Computed values

clean TiN(100) surface, reaction [C5H7O2]* + Ru(C6H6)(chd) → [C5H7O2]Ru(C6H6)* + chd (Ru(C6H6)(chd) = (benzene)(1,3-cyclohexadiene)ruthenium) at a full inhibitor layer of acetylacetone (enol) (bound by Hacac → C5H7O2* + ½ H2; 3.4 per nm²), 1.78 nm² cell, gas at 10 Pa by transition-state theory on optB88-vdW//r2SCAN+rVV10 (remark: not checked against measurements; from a constrained structure, not a true saddle; with estimated vibrations) => log10 of the reactive uptake coefficient at 250 °C -50.3
amorphous In-Ga-Zn oxide (In:Ga:Zn = 1:3:6), Ga atom (bonded to 3 O; to 4 O without the defect; 1.26 Å from the defect) at an O vacancy holding one H (charge -1; as H on metal; the missing O was bonded to 2 Ga and 2 Zn; nearest metals Ga at 1.3 Å, Zn at 1.8 Å, Zn at 2.0 Å, Zn at 3.1 Å and Ga at 3.6 Å) by HSE06 on r2SCAN geometries (remark: such values missed their lab check; a learned potential made the glass; metals trap two of the electrons, and in HSE06 such forms are almost never as stable as charge +1; includes a lasting rearrangement of the glass) => ⁷¹Ga quadrupole coupling constant (C_Q) -32.3 MHz
gaseous CoOCl2, name: dichlorooxocobalt by PBE0-D3(BJ)//ωB97X-D3(BJ) (remark: the doublet is spin-contaminated, so the true gap may differ much) => electronic energy of the doublet relative to the quartet 0.53 eV
a-InGaZnO4 (low density, 5.24 g/cc), In atom (neighbours O at 2.04, 2.17, 2.20 and 2.42 Å; H at 1.79 Å; nearest metal Zn at 3.03 Å; 1.79 Å from the defect) at interstitial H (charge -1; as H on metal; nearest metals In at 1.8 Å, In at 2.8 Å, Ga at 3.0 Å, Zn at 3.2 Å and In at 3.3 Å) by HSE06 ΔSCF on r2SCAN geometries (remark: not checked against measurements; a learned potential made the glass; usually not the lowest form at this charge; includes a lasting rearrangement of the glass; without the cell's charged background, about 0.2 eV higher per unit of positive charge) => core-electron binding energy shift ΔCEBE of In 3d from the In mean in the defect-free film -0.39 eV
dissociation of adsorbed SiH2 into adsorbed SiH and an adsorbed H atom on Si-terminated PtSi(011) (axes b < a < c) by harmonic transition-state theory on r2SCAN+rVV10//rev-vdW-DF2 (remark: the same calculation in rev-vdW-DF2 missed its lab check on barriers) => log10 k_fwd (s⁻¹) at 200 °C 6.9, log10 k_fwd (s⁻¹) at 300 °C 7.9, log10 k_fwd (s⁻¹) at 400 °C 8.7, log10 of the reverse rate coefficient in s⁻¹ per surface site at 300 °C, for unit coverages of the reacting species 4.3
Pd2B (space group Pnnm) by TASK (remark: not checked against measurements) => ρ₀λ product along a (constant mean free path approximation) 12.7 ×10⁻¹⁶ Ω m², product of bulk resistivity and electron mean free path for current along b, with constant mean free path 7.80 ×10⁻¹⁶ Ω m², ρ₀λ product along c (constant mean free path approximation) 21.4 ×10⁻¹⁶ Ω m², directionally averaged resistivity–mean free path product, constant-λ approximation 11.8 ×10⁻¹⁶ Ω m²
the reaction SiHI3* → SiHI2* + I* on Si-terminated TaSi2(10-12) by rev-vdW-DF2 (remark: this method missed its lab check) => reaction barrier measured from the adsorbed reactant 0.17 eV, transition-state energy relative to the gas-phase reactant -0.51 eV
adlayer of atomic Si on Si-terminated IrSi(011) (axes b < a < c), 1.57 nm² cell by rev-vdW-DF2 (remark: at best metastable in rev-vdW-DF2) => electron work function at a surface coverage of 15.3 nm⁻² 4.74 eV, mean net charge per adsorbate from Bader analysis, coverage 15.3 per nm² 0.17 e, electron work function at a surface coverage of 17.8 nm⁻² 4.90 eV, mean net charge per adsorbate from Bader analysis, coverage 17.8 per nm² 0.19 e
otherwise hydrogen-terminated Si(110) surface, band of the antisymmetric deformation of SiH3 bonded to Ge (2 modes per cell) at the reacting site after the step SiH4(g) → SiH3* + H* (at two bonded surface atoms (bare Ge and bare Ge)), 1.3 nm² cell by DFT (PBEsol) (remark: not checked against measurements; the product may have lower forms) => I_IR per cell (E ⊥ surface) 3.2 km/mol
C at the 86° (8 -9 1 5)/(4 -3 -1 -15) asymmetric GB in hcp Ru, lowest arrangement found, 7.72 solute atoms per nm² by r2SCAN + Landauer transport (remark: this method missed its lab check on pure metals' clean boundaries; the solute changed the boundary's structure; a lower structure may exist) => increase in resistance-area product over the clean boundary 0.044 fΩ m², specific resistance (resistance × area) 0.858 fΩ m², mean electron reflection probability for incidence from the (8 -9 1 5) grain 55.6 %, mean electron reflection probability for incidence from the (4 -3 -1 -15) grain 61.3 %, areal Landauer conductance 0.6813 ×10¹⁵ S/m²
gaseous RuCpEt, name: (cyclopentadienyl)(ethyl)ruthenium by PBE0-D3(BJ)//ωB97X-D3(BJ) (remark: not checked against measurements) => VIE 6.72 eV, adiabatic IE 6.44 eV, vertical electron affinity 0.14 eV, adiabatic electron affinity 0.41 eV, anion VDE 0.59 eV
free-standing HfO2 slab (parent phase: antipolar orthorhombic Pbca, orientation: (211), cation layers: 5), indexed on a 10.0 × 5.2 × 5.0 Å cell, at +1.5% biaxial strain, bare by one-shot HSE06 on r2SCAN+rVV10 orbitals and geometries (remark: this method missed its lab check; the k-mesh can miss a band edge) => IE from the bulk valence band edge (two-face mean) 8.21 eV
interstitial H in amorphous In-Ga oxide (In:Ga = 1:1), 180-atom sample no. 1, Fermi level at the conduction band minimum, against ½H2 by HSE06 (relaxed in HSE06) (remark: a learned potential made the glass; not checked against measurements; includes a lasting rearrangement of the glass) => formation energy of a hydroxyl with two nearby trapped electrons at the most stable site in charge state -1 0.24 eV
isolated Mo adatom on Mo(110) with 0.25 ML of Pb substituted into the surface layer by transition-state theory on PBEsol with r2SCAN+rVV10's prefactor (remark: not checked against measurements; the adatom is metastable, as it's lower once it enters or rearranges the surface; the added element's arrangement is assumed) => adatom hop rate per path along the easy diffusion direction at 25 °C 5.7e-14 s⁻¹, adatom hop rate per path along the easy diffusion direction at 100 °C 9.6e-09 s⁻¹, adatom hop rate per path along the easy diffusion direction at 250 °C 0.0086 s⁻¹, adatom hop rate per path along the easy diffusion direction at 400 °C 17 s⁻¹
Si36N22C28H54 model of a-SiCN:H at 39 at% H, reaction Si-H + H2O → Si-OH + H2 of one molecule with one Si-H bond, at one 1.5 Å bond picked for a low transition state, with the attacked Si bonded to 1 H, 1 N and 2 C, and the leaving H to 1 Si by PBE0-D3(BJ) on r2SCAN+rVV10 geometries (remark: not checked against measurements; the glass is a bond-switching model) => insertion energy of the intact molecule from the gas phase to a site beside the bond in the empty glass -0.44 eV
the reaction Al(N(CH3)2)3* + TaCl5* → Al(N(CH3)2)3Cl* + TaCl4* on Al-terminated Al3Ta(110) by rev-vdW-DF2 (remark: this method missed its lab check) => E_a relative to separately adsorbed reactants 1.23 eV
the Σ5 (430)/(100)[001] asymmetric tilt grain boundary in diamond-cubic Ge by hybrid DFT (HSE06) (remark: not checked against measurements) => interfacial work of separation 1.94 J/m2
MoP (space group P-6m2), free-standing 1.12 nm thick (10-10) film, 8 atomic layers, unlike faces with the top one P-terminated, 300 K, current along [0001] by PBEsol on rescaled r2SCAN geometries (remark: not checked against measurements) => ballistic-limit G/W (chemical potential shift Δμ = -0.2 eV) 9.43 G₀/nm, ballistic-limit G/W (chemical potential shift Δμ = -0.1 eV) 8.08 G₀/nm, ballistic-limit G/W (chemical potential shift Δμ = +0.1 eV) 8.51 G₀/nm, ballistic-limit G/W (chemical potential shift Δμ = +0.2 eV) 7.70 G₀/nm
the Σ67 (776)[1-10] symmetric tilt grain boundary in bcc W by PBEsol with spin–orbit coupling + Landauer transport (remark: the same calculation in r2SCAN missed its lab check) => specific resistance (resistance × area) 1.53 fΩ m², R̄ 54.7 %, areal Landauer conductance 0.3586 ×10¹⁵ S/m²
interstitial-type H defect near the boundary of non-crystalline Al2O3 on non-crystalline InGa3Zn2O8, 5.5 Å into the amorphous InGa3Zn2O8 from interface 2, bonded to 1 O at charge +1, bonded to 2 Ga at charge -1 by hybrid DFT (HSE06) (remark: one site in one model) => total spin magnetic moment (q = -1) 0.00 μB, shortest bond distance from the H atom, to a neighbouring Ga, charge state -1 1.767 Å, partial charge of the hydrogen atom from intrinsic atomic orbitals, charge state -1 -0.22 e
surface reaction CH3N(C)CHC_ads → CH3NC_ads + CHC_ads at the Al/Co-terminated (110) surface of CoAl by optB88-vdW//rev-vdW-DF2 (remark: not checked against measurements; the program warned about an electronic state) => surface reaction energy ΔE, each adsorbate in its own cell 0.24 eV
single Zn-for-Si substitution in the terminating Si plane of NiSi2(111) by r2SCAN+rVV10 on rescaled rev-vdW-DF2 geometries (remark: the same calculation in rev-vdW-DF2 missed its lab check on pure metals) => Zn_Si defect formation energy with chemical potentials from solid Zn and solid Si 0.01 eV, segregation energy relative to the equivalent site 4.6 Å below the surface (negative if this site is favored) 0.42 eV
adsorbed RuHCl3 + adsorbed H → adsorbed RuCl3 + adsorbed H2 on Al-terminated RuAl(100) by rev-vdW-DF2 (remark: this method puts whole depositions too far uphill; a bond is so stretched that an adsorbate may be little more than its pieces) => surface reaction energy ΔE, each adsorbate in its own cell 1.13 eV
polar o-ZrO2 with 6.25% of the cations replaced by Pb and 3.12% of the O sites left vacant as compensation, stress-free, one quasi-random Zr30Pb2O62 cell, lowest unconstrained path found for polarization reversal in 32 formula units by HSE06 on r2SCAN+rVV10 geometries (remark: not checked against measurements) => energy barrier for polarization reversal 39.4 meV per formula unit